Computed values

| Crystal | Space group | System | Method | Remark | Result |
|---|---|---|---|---|---|
| TaIr2 | Cmmm | - | DFT-r2SCAN | - | average volume per atom 15.3 A^3/atom |
| Zr12AlGaO2 | R-3 | +1.5% biaxial strain in the (0001) plane | WC | - | near-Fermi-level density of states (DOS, window half-width ≈ 0.4 eV) 0.907 states/eV per atom |
| HfSn3S7Se | R3m | - | MACE-MPA-0 (machine-learned potential) | - | average volume per atom 24.5 A^3/atom |
| PdSiS2Te | C2/m | - | OFR2 | doubtful: it includes the strain energy of another functional's geometry | heat of formation -0.45 eV atom⁻¹ |
| ZrFe5B2 | Immm | - | DFT-PBEsol | - | net magnetic moment μ 1.11 μB/atom |
| Fe2IrZn | Cmmm | spins up-up-down | DFT-r2SCAN | doubtful: it relaxed to a cell whose proportions differ from the given one's by over 8% | near-Fermi-level density of states (DOS, window half-width ≈ 0.4 eV) 0.682 states/eV per atom; spin polarization near E_F -16.19 %; highest spin moment of any atom 3.087 μ_B; relative energy ΔE (FM start = 0) 102.2 meV per Fe atom |
| AlGa4NAs4 | R3m | - | PET-MAD-S 1.6 (machine-learned potential) | - | elastic constant C44 37.97 GPa; ν_H 0.361; empirically estimated Vickers hardness 3.584 GPa |
| Li2HgSiSe3Te | P1 | P1 order with 50% unlike pairs | DFT-r2SCAN | - | theoretical band gap E_g 1.18 eV |
| AuCl3 | P21/c | +2.25% biaxial strain in the (001) plane, other dimensions held | revPBE0 | - | theoretical E_g^dir 3.333 eV; median ħω of optical transitions 8.067 eV |
| ScTaPt4Ga2 | P-6m2 | at 9 GPa | HSE12s+SOC | - | average volume per atom 15.8 A^3/atom |
| AgHf2N3 | P-3m1 | - | DFT-PBEsol | doubtful: the cell is unstable against strain in DFT | elastic constant C11 374.6 GPa; elastic constant C12 150.7 GPa; elastic constant C13 100.1 GPa; elastic constant C33 208.9 GPa; elastic constant C44 -46.83 GPa |
| Na2MgTiS4 | I-42m | - | PET-MAD-S 1.6+D3(BJ) (machine-learned potential) | - | K_0 36 GPa |
| BaMnBi2O8 | C2/m | - | DFT-PBEsol | - | highest spin moment of any atom 2.499 μ_B |
| C12H10Br2ZnN2O4 | P-1 | - | vdW-DF3-opt1 | - | average electron effective mass 2.28 m_0 |
| Hg2Zn5S7 | R3m | - | DFT-PBEsol | - | orientationally averaged effective hole mass (harmonic average) 0.322 m_0 |
| C5H6N2O4 | P-1 | +3% biaxial strain in the (010) plane | HSE06+D3 | - | a-axis length 3.760 angstrom; unit-cell edge length b 9.688 angstrom; lattice constant c 10.49 angstrom; crystal density 1.569 g/cm3; ⟨d_NN⟩ 1.105 angstrom; shortest O–X distance (X in the first shell) 0.989 angstrom |